Calculated properties

| Formula | Case | Method | Remark | Result |
|---|---|---|---|---|
| α-cristobalite SiO2(101) slab with 4.9 Si-H terminations per nm² of surface | reaction Mo(PhEt)2 → Mo(PhEt)* + PhEt (Mo(PhEt)2 = bis(ethylbenzene)molybdenum), 1.63 nm² cell | ωB97M-V//r2SCAN+rVV10 | not checked against measurements | reaction energy to the fully separated products, referenced to the separated reactants 1.65 eV |
| amorphous HfO2 with 6.7 OH per nm² | reaction [C4H9S]* + HfCp(OMe)3 → OMe* + [C4H9S]Hf(C5H5)(OMe)2 (HfCp(OMe)3 = (cyclopentadienyl)trimethoxohafnium) at a full inhibitor layer of butanethiol (bound by BuSH + OH* → C4H9S* + H2O; 3.3 per nm²), 1.19 nm² cell | ωB97M-V//r2SCAN+rVV10 | not checked against measurements; in the adsorbed product the ligand only bridges to the surface; one patch of a glass that a learned potential made | final-state energy with products adsorbed, relative to reactants at infinite separation -0.90 eV |
| bare W(110) | reaction C6H13F3NSi* → C3H4F3* + C3H9NSi* at a full inhibitor layer of (dimethylamino)dimethyl(3,3,3-trifluoropropyl)silane (bound by SiMe2(C2H4CF3)(NMe2) → SiC6H13NF3* + CH3*; 1.3 per nm²), 1.48 nm² cell | optB88-vdW//r2SCAN+rVV10 | r2SCAN+rVV10 missed its lab check on layers' densities and losses; the products may lie far above their lowest places | reaction energy to the adsorbed products 0.14 eV |
| wurtzite CoO(0001) with 5.7 bridging OH per nm² (a model of cobalt's native oxide) | reaction O-H* + MoO2Cl2 → O-MoO2Cl* + HCl at a full inhibitor layer of acetylacetone (enol) (bound by Hacac + OH* → C5H7O2* + H2O; 2.8 per nm²), 1.40 nm² cell | rev-vdW-DF2//r2SCAN+rVV10 | not checked against measurements; this method nearly closes the oxide's gap | reaction energy to the fully separated products, referenced to the separated reactants -0.77 eV |
| OH/NH-covered β-Si3N4(0001), with 6.0 OH nm⁻² and 6.0 NH nm⁻² | reaction O-[C4H12NSi]* + MoCl5 → O-MoCl4* + [C4H12NSi]Cl at a full inhibitor layer of bis(dimethylamino)dimethylsilane (bound by SiMe2(NMe2)2 + H* → SiC4H12N* + C2H7N; 2.0 per nm²), 1.50 nm² cell | HSE06-D3(BJ)//r2SCAN+rVV10 | not checked against measurements; the slab has a lower form | final-state energy with products adsorbed, relative to reactants at infinite separation 0.12 eV |
| bare Cu(111) | reaction [C4H9S]* + TiBr4 → Br* + [C4H9S]TiBr3 at a full inhibitor layer of butanethiol (bound by BuSH → C4H9S* + ½ H2; 6.1 per nm²), less one molecule per cell,, 1.48 nm² cell | rev-vdW-DF2//r2SCAN+rVV10 | not checked against measurements | reaction energy to the fully separated products, referenced to the separated reactants 0.96 eV |
| Ru(0001) surface covered by disordered RuO2 with 3.8 OH/nm² (Ru native-oxide model) | reaction Ru(EtCp)2 → C14H17Ru* + H* (by C-H scission; Ru(EtCp)2 = bis(ethylcyclopentadienyl)ruthenium) at a full inhibitor layer of bis(dimethylamino)dimethylsilane (bound by SiMe2(NMe2)2 + H* → SiC4H12N* + C2H7N; 1.9 per nm²), 1.57 nm² cell | rev-vdW-DF2//r2SCAN+rVV10 | not checked against measurements; its electronic state is in doubt; one patch of a glass that a learned potential made | final-state energy with products adsorbed, relative to reactants at infinite separation 2.22 eV |
| amorphous Al2O3 with 7.2 OH per nm² | reaction MoCl5 → MoCl4* + Cl* at a full inhibitor layer of phenylphosphonic acid (bound by PhPO3H2 + OH* → PC6H6O3* + H2O; 3.6 per nm²), 1.11 nm² cell | r2SCAN+rVV10 | not checked against measurements; one patch of a glass that a learned potential made; the slab has a lower form | final-state energy with products adsorbed, relative to reactants at infinite separation 0.71 eV |
| NH/TiN(111) (1 ML, adsorbed at the next-layer N sites) | reaction N-H* + HfCp(NMe2)3 → N-Hf(NMe2)3* + CpH (HfCp(NMe2)3 = (cyclopentadienyl)tris(dimethylamido)hafnium), 0.93 nm² cell | RPBE//r2SCAN+rVV10 | not checked against measurements | final-state energy with products adsorbed, relative to reactants at infinite separation 2.13 eV; reaction energy to the fully separated products, referenced to the separated reactants 1.58 eV; ΔE_des (gaseous product) -0.56 eV |
| OH-terminated a-MoO3 (4.1 OH/nm²) as a model for molybdenum native oxide | reaction O-H* + Ru(tmm)(CO)3 → O-Ru(CO)3(tmm·H)* (Ru(tmm)(CO)3 = tricarbonyl(trimethylenemethane)ruthenium) at a full inhibitor layer of bis(dimethylamino)dimethylsilane (bound by SiMe2(NMe2)2 + H* → SiC4H12N* + C2H7N; 2.0 per nm²), 1.46 nm² cell | optB88-vdW//r2SCAN+rVV10 | not checked against measurements; one patch of a glass that a learned potential made | final-state energy with products adsorbed, relative to reactants at infinite separation -0.30 eV |
| hydroxylated m-ZrO2(-111), bridging OH coverage 4.5 nm⁻² | reaction O-H* + Ru(EtCp)(dmpd) → O-Ru(dmpd)* + EtCpH (Ru(EtCp)(dmpd) = (2,4-dimethylpentadienyl)(ethylcyclopentadienyl)ruthenium), 1.33 nm² cell | HSE06-D3(BJ)//r2SCAN+rVV10 | not checked against measurements | final-state energy with products adsorbed, relative to reactants at infinite separation 0.07 eV; reaction energy to the fully separated products, referenced to the separated reactants 1.61 eV; ΔE_des (gaseous product) 1.54 eV |
| H/Si0.5Ge0.5(100)-(2×1) (two H per dimer, one on each atom) | reaction Ge-H* + GeCl4 → Ge-Cl* + GeHCl3, 1.22 nm² cell | r2SCAN+rVV10 | not checked against measurements; one random arrangement of the alloy | final-state energy with products adsorbed, relative to reactants at infinite separation -0.55 eV; reaction energy to the fully separated products, referenced to the separated reactants -0.24 eV; ΔE_des (gaseous product) 0.31 eV |
| bare (0001) face of ruthenium | reaction HfCp2Me2 → C12H15Hf* + H* (by C-H scission; HfCp2Me2 = bis(cyclopentadienyl)dimethylhafnium) at a full inhibitor layer of bis(dimethylamino)dimethylsilane (bound by SiMe2(NMe2)2 → SiC6H17N2* + ½ H2; 1.9 per nm²), 1.57 nm² cell | rev-vdW-DF2//r2SCAN+rVV10 | not checked against measurements; the inhibitors move aside, over an unknown barrier | final-state energy with products adsorbed, relative to reactants at infinite separation 0.32 eV |
| bare CoSi2(111), ending in a Si-Co-Si trilayer | reaction MoO2Cl2 → MoO2Cl* + Cl* at a full inhibitor layer of aniline (bound by aniline → C6H6N* + H*; 3.6 per nm²), 1.10 nm² cell | rev-vdW-DF2//r2SCAN+rVV10 | not checked against measurements; the inhibitors move aside, over an unknown barrier | final-state energy with products adsorbed, relative to reactants at infinite separation -1.44 eV |